Simulation summary

[PBEsol] Co6Fe5Si (No. 71): mean spin polarisation of the phonon-limited current = 96 %, largest phonon-limited transport spin polarisation along any direction = 96 %, magnitude of the mean phonon-limited current spin polarization = 96 %, lowest principal resistivity ρ_min at 300 K (phonon scattering only) = 4.96 uOhm cm
[PBEsol] rhombohedral Fe17Y2 (No. 166): mean spin polarisation of the phonon-limited current = 72 %, largest phonon-limited transport spin polarisation along any direction = 76 %, magnitude of the mean phonon-limited current spin polarization = 72 %, lowest principal resistivity ρ_min at 300 K (phonon scattering only) = 146.64 uOhm cm
[PBEsol] MnNi2 (No. 141): mean spin polarisation of the phonon-limited current = 68 %, largest phonon-limited transport spin polarisation along any direction = 87 %, magnitude of the mean phonon-limited current spin polarization = 68 %, lowest principal resistivity ρ_min at 300 K (phonon scattering only) = 7.68 uOhm cm
[PBEsol] ScFe2 (Fd-3m): mean spin polarisation of the phonon-limited current = -37 %, largest phonon-limited transport spin polarisation along any direction = 37 %, magnitude of the mean phonon-limited current spin polarization = 37 %, lowest principal resistivity ρ_min at 300 K (phonon scattering only) = 20.80 uOhm cm
[PBEsol] TaMnCo4 (F-43m): mean spin polarisation of the phonon-limited current = 65 %, largest phonon-limited transport spin polarisation along any direction = 65 %, magnitude of the mean phonon-limited current spin polarization = 65 %, lowest principal resistivity ρ_min at 300 K (phonon scattering only) = 32.44 uOhm cm
[PBEsol] B3Fe10Ga (No. 225): mean spin polarisation of the phonon-limited current = 63 %, largest phonon-limited transport spin polarisation along any direction = 63 %, magnitude of the mean phonon-limited current spin polarization = 63 %, lowest principal resistivity ρ_min at 300 K (phonon scattering only) = 120.79 uOhm cm
[PBEsol] B6Co20Mn3 (No. 225): mean spin polarisation of the phonon-limited current = 43 %, largest phonon-limited transport spin polarisation along any direction = 43 %, magnitude of the mean phonon-limited current spin polarization = 43 %, lowest principal resistivity ρ_min at 300 K (phonon scattering only) = 138.71 uOhm cm
[PBEsol] Co5Fe4 (No. 139): mean spin polarisation of the phonon-limited current = 94 %, largest phonon-limited transport spin polarisation along any direction = 95 %, magnitude of the mean phonon-limited current spin polarization = 94 %, lowest principal resistivity ρ_min at 300 K (phonon scattering only) = 2.62 uOhm cm
[PBEsol] Ni2Rh (No. 71): mean spin polarisation of the phonon-limited current = 57 %, largest phonon-limited transport spin polarisation along any direction = 68 %, magnitude of the mean phonon-limited current spin polarization = 57 %, lowest principal resistivity ρ_min at 300 K (phonon scattering only) = 5.73 uOhm cm
[PBEsol] Co3Fe2Mn (No. 123): mean spin polarisation of the phonon-limited current = 78 %, largest phonon-limited transport spin polarisation along any direction = 84 %, magnitude of the mean phonon-limited current spin polarization = 78 %, lowest principal resistivity ρ_min at 300 K (phonon scattering only) = 6.52 uOhm cm
[PBEsol] Co5Fe (No. 65): mean spin polarisation of the phonon-limited current = 92 %, largest phonon-limited transport spin polarisation along any direction = 92 %, magnitude of the mean phonon-limited current spin polarization = 92 %, lowest principal resistivity ρ_min at 300 K (phonon scattering only) = 2.32 uOhm cm
[PBEsol] Au5Mn2Pd5 (No. 12): mean spin polarisation of the phonon-limited current = 70 %, largest phonon-limited transport spin polarisation along any direction = 80 %, magnitude of the mean phonon-limited current spin polarization = 70 %, lowest principal resistivity ρ_min at 300 K (phonon scattering only) = 3.37 uOhm cm